DFT results

rev-vdW-DF2 on r2SCAN+rVV10 geometries gives a single H2O molecule on freestanding graphene with a pore formed by removing one six-carbon ring and capping each of the 6 edge atoms with one H (remark: r2SCAN+rVV10 missed its lab check on the few such cases measured) an E_ads (physisorption, negative = bound) of -0.280 eV.
ωB97M-V/C-PCM//B3LYP-D4 with no outer waters predicts that the aqueous equilibrium [Cu(SO4)(H2O)3]⁻ + SO4²⁻ ⇌ [Cu(SO4)2]³⁻ + 3 H2O (ligand, in any protonation state: sulfate) (remark: the same calculation in ωB97M-V/SMD missed its lab check) has a log10 of the stability constant at 25 °C of 4.8.
optB88-vdW//r2SCAN+rVV10 gives the reaction O-H* + MoOF4 → O-MoOF3* + HF on disordered RuO2 layer on Ru(0001), with 3.8 OH per nm² (a model of ruthenium's native oxide) (1.57 nm² cell) (remark: not checked against measurements; its electronic state is in doubt; one patch of a glass that a learned potential made) a ΔE_r for forming the adsorbed products from the non-interacting reactants of -1.06 eV, an overall reaction energy, separated reactants to separated products of -0.64 eV, an annealed-surface reaction energy, separated reactants to separated products of -0.91 eV and a reaction energy for desorption of the gaseous product of 0.42 eV.
rev-vdW-DF2 predicts that atomic H adsorbed on Rh(111) precovered with 7.9 H per nm² (1.01 nm² cell) (remark: this method missed its lab check on clean surfaces) has an energy of formation from H2(g) of -0.47 eV and a change in E_ads with respect to the pristine surface (positive = less strongly bound) of 0.05 eV.
r2SCAN+rVV10//rev-vdW-DF2 predicts that Mo(CH2CHCH2)4* → Mo(CH2CHCH2)3* + CH2CHCH2* on Mo(110) (remark: this method puts whole depositions too far uphill) has a reaction energy with each species adsorbed separately of -4.62 eV.
r2SCAN-D4/SMD//B3LYP-D4 with 12 explicit outer waters predicts that the displacement of H2O from [BiCl4(H2O)2]⁻ by Cl⁻ to form [BiCl5(H2O)]²⁻ in water (remark: the same calculation in ωB97M-V/SMD missed its lab check; the method's mean absolute error on like measurements is 1.9 log units; a species may have a lower form) has a log10 of the stability constant at 25 °C of -2.4.
ωB97M-V without VV10//ωB97X-D3(BJ) gives gaseous TaCl5(C2H4) (name: pentachloro(ethylene)tantalum) (remark: not checked against measurements) a static electronic polarizability (α_xx + α_yy + α_zz)/3 of 21.2 Å³.
r2SCAN ΔSCF on r2SCAN+rVV10 geometries gives a C atom (bonded to 3 H and C; one of 3 alike) of intact adsorbed NEt3 on dried amorphous SiO2, with strained, exposed Si and 1.4 free OH per nm² (coverage 0.69 per nm²) (remark: not checked against measurements; one small patch, and a learned potential made the glass; the surface is metastable, as it has a lower form) a core-level C 1s binding-energy shift (relative to C bonded to 3 H and C in gaseous NEt3) of 0.46 eV, an initial-state part of the C 1s shift (relative to C bonded to 3 H and C in gaseous NEt3) of 1.27 eV and a final-state (screening) part of the C 1s shift (relative to C bonded to 3 H and C in gaseous NEt3) of -0.81 eV.